First-principles data

crystal; case; functional; remark; result
reaction NH* + O* → OH* + N* on Al-terminated D023-ZrAl3(110); -; RPBE//rev-vdW-DF2; -; E_act vs. separately adsorbed reactants 1.35 eV
elementary step CHCHCHC* + O* → CCHCHC* + OH* on Ir(100); -; optB88-vdW//rev-vdW-DF2; the same calculation in rev-vdW-DF2 missed its lab check; E_act vs. separately adsorbed reactants 0.76 eV
the reaction Si2H6* + Cl* → SiH3SiH2* + HCl* on Ru(0001) precovered with 5.9 Cl per nm²; 1.02 nm² cell; rev-vdW-DF2; "this method missed its lab check on clean surfaces' barriers; an adsorbate has partly split; it may split as it lands; the barrier may be too high, as the path starts above the reactants' lowest state; a lower path, on which other bonds change too, may exist; the barrier may be too low, as DFT didn't follow the whole path"; E_act vs. separately adsorbed reactants 1.82 eV
reaction MoO2Cl2* + Si* → MoO2Cl* + SiCl* on Si-terminated Mo3Si(110) precovered with 11.8 O per nm²; 1.35 nm² cell; rev-vdW-DF2; "this method missed its lab check on clean surfaces' barriers; the surface itself rearranges; the layer rearranges into a higher form than its reference, and a lower one may exist; it may split as it lands; the layer has a lower arrangement that the search missed; the barrier may be too high, as the path starts above the reactants' lowest state"; E_act vs. separately adsorbed reactants 3.57 eV
the reaction H2* + Cl* → HCl* + H* on Ni/Si-terminated NiSi(111) precovered with 6.9 Cl per nm²; 1.16 nm² cell; optB88-vdW//rev-vdW-DF2; "the same calculation in rev-vdW-DF2 missed its lab check on clean surfaces' barriers; the layer rearranges into a higher form than its reference, and a lower one may exist"; "E_act vs. separately adsorbed reactants 1.01 eV; reverse barrier height, E_b,rev, from products at infinite separation on the surface 0.43 eV"
elementary step CHCHCCHCHCHCCH* + O* → CHCHCCHCHCHCC* + OH* on Rh(100); -; RPBE//rev-vdW-DF2; -; E_act vs. separately adsorbed reactants 1.28 eV
Ru(CH3CH(CH2)CH3)Cl3* + H* → RuCl3* + CH3CH(CH3)CH3* on the Al/Ru-terminated RuAl(110) surface; -; r2SCAN+rVV10//rev-vdW-DF2; "the same calculation in rev-vdW-DF2 missed its lab check; the slab's lower magnetic state isn't used"; E_act vs. separately adsorbed reactants 1.11 eV
reaction Hf(MeCp)(NH2)* + H* → Hf(NH2)* + MeCpH* on Hf/N-terminated HfN(100); MeCpH: 1-methylcyclopentadiene; rev-vdW-DF2; "this method missed its lab check; only an estimate, as no saddle converged"; E_act vs. separately adsorbed reactants 3.29 eV
reaction Mo(CH2CHCH2)Cp(CO)2* + O* → Mo(CH2CHCH2)Cp(CO)* + CO2* on Mo(321) precovered with 10.8 O per nm²; 1.67 nm² cell; optB88-vdW//rev-vdW-DF2; "the same calculation in rev-vdW-DF2 missed its lab check on clean surfaces' barriers; an adsorbed state may be short-lived; it may split as it lands; the barrier may be far too high, as the path may not begin at the reactant's lowest pose; the layer rearranges into a higher form than its reference, and a lower one may exist; only an estimate, as no saddle converged"; E_act vs. separately adsorbed reactants 2.44 eV
H2* + Br* → HBr* + H* on the Mo/Si-terminated (110) surface of tetragonal MoSi2; -; rev-vdW-DF2; "this method missed its lab check; the top lies below the separated reactants or products"; E_act vs. separately adsorbed reactants 1.38 eV
the reaction TiCpCl3* + H* → TiCpCl2* + HCl* on Al-terminated γ-TiAl(110) precovered with 6.6 H per nm²; 1.37 nm² cell; optB88-vdW//rev-vdW-DF2; "the same calculation in rev-vdW-DF2 missed its lab check on clean surfaces' barriers; the layer rearranges into a lower form than its reference; the layer has a lower arrangement that the search missed; the path's real top is probably higher; only an estimate, as no saddle converged"; E_act vs. separately adsorbed reactants 1.59 eV
TiF4* + SiH3* → TiF3* + SiH3F* step on the (0001) surface of Ti5Si3 with mixed Si/Ti termination; -; rev-vdW-DF2; "this method missed its lab check; the program warned about an electronic state; only an estimate, as no saddle converged"; E_act vs. separately adsorbed reactants 0.82 eV
reaction SiH4* + Cl* → SiH3* + HCl* on Si-terminated MnP-type RhSi(011) (axes b < a < c) precovered with 8.8 Cl per nm²; 1.58 nm² cell; optB88-vdW//rev-vdW-DF2; "the same calculation in rev-vdW-DF2 missed its lab check on clean surfaces' barriers; DFT didn't follow the whole path"; "E_act vs. separately adsorbed reactants 1.21 eV; reverse barrier height, E_b,rev, from products at infinite separation on the surface 1.41 eV"
reaction Al(CH3)3* + NiCl2* → Al(CH3)3Cl* + NiCl* on the Al-terminated NiAl(100) surface; -; RPBE//rev-vdW-DF2; "only an estimate, as no saddle converged; further bonds break past the saddle"; E_act vs. separately adsorbed reactants 0.33 eV
elementary step Si2H6(ads) + Cl(ads) → SiH3SiH2(ads) + HCl(ads) on Si-terminated TaSi2(10-12) at a precoverage of 9.2 Cl nm⁻²; 1.53 nm² cell; optB88-vdW//rev-vdW-DF2; "the same calculation in rev-vdW-DF2 missed its lab check on clean surfaces' barriers; the surface itself rearranges; the layer rearranges into a lower form than its reference; it may split as it lands; the layer rearranges into a higher form than its reference, and a lower one may exist; an adsorbed state may be short-lived; the layer has a lower arrangement that the search missed; the barrier may be too high, as the path starts above the reactants' lowest state; may include a further rebuilding of the surface; the layer is metastable"; E_act vs. separately adsorbed reactants 2.98 eV
reaction Pt(CH3)2(cod)* + O* → Pt(CH3)2* + cyclo[CH(O)CH2CH2CHCHCH2CH2CH]* on Pt(111); cod: 1,5-cyclooctadiene; r2SCAN+rVV10//rev-vdW-DF2; "the same calculation in rev-vdW-DF2 missed its lab check; only an estimate, as no saddle converged"; E_act vs. separately adsorbed reactants 1.66 eV
the reaction Co(tmeda)(CH3)Cl* + H* → Co(tmeda)Cl* + CH4* on Co(0001); tmeda: tetramethylethylenediamine; rev-vdW-DF2; "this method missed its lab check; the barrier may be far too high, as the path may not begin at the reactant's lowest pose; only an estimate, as no saddle converged; further bonds break past the saddle"; E_act vs. separately adsorbed reactants 1.50 eV